DFT results

crystal; symmetry; case; functional; result
Ni₃PdSi₄(11-1); Pm; non-spin-polarized; r2SCAN; surface energy 1.64 J/m2
ScHS; P-6m2; -; r2SCAN; calculated band gap 1.23 eV
Mg2Pd2GeTe; P-4m2; (103) surface; r2SCAN+rVV10; surface energy 0.98 J/m2
CaLuAgTe3; R3m; -; r2SCAN; "density 6.19 g/cm³; energy above competing phases 33 meV/atom; cohesive energy 3.96 eV/atom"
NbOF₃; P2₁2₁2₁; -; r2SCAN; "shear modulus 28 GPa; Young's modulus 67 GPa"
TcIrSi₃; Pbcn; -; PBEsol; volume 14.0 Å³/atom
FeBe₂Si₃(100); I4cm; non-spin-polarized; r2SCAN; work function 4.99 eV
Cd₂AsP; P2₁/c; temperature: 900, bands: hse06, carriers: electrons, doping: 19; AMSET without the carriers' screening of phonons (r2SCAN's bands fitted to HSE06's, with spin-orbit coupling); "mobility of electrons at 900 K by AMSET 46 cm²/(V s); mobility of electrons at 900 K by AMSET along the second-best axis 50 cm²/(V s); share of polar phonons in the pure crystal's scattering of electrons at 900 K 92 %; rate at which polar phonons scatter electrons in the pure crystal at 900 K 102.1 per ps; mobility with 10¹⁹ electrons per cm³ at 900 K by AMSET 43 cm²/(V s); conductivity with 10¹⁹ electrons per cm³ at 900 K by AMSET 69 S/cm"